Calculated properties

Q: What does r2SCAN+rVV10 give for a surface O atom (bonded to 2 Zr, and to C of the adsorbate; level with the adsorbate-free surface's top heavy atom) beside intact adsorbed acetone on bare monoclinic-phase ZrO2 (-111) substrate (surface concentration Γ = 0.75 nm⁻²) (remark: a bond of the surface opens)?
A: The length of the shortest oxygen–zirconium bond is 2.16 Å, the longest O–Zr bond length is 2.24 Å and the bond length between surface O and adsorbate C is 1.46 Å.